First-principles data

Zr8HfTiGa2 (space group I4/mmm, No. 139) was studied in r2SCAN meta-GGA, where its density equals 7.116 g/cc, its mean distance to the closest neighbouring atom equals 3.025 Å, its lattice parameter along the a axis equals 4.435 Å, its cell parameter along the c axis equals 26.00 Å, its Ti–neighbour distance averaged over the 12 closest atoms equals 3.117 Å and its Hf–neighbour distance averaged over the 12 closest atoms equals 3.117 Å.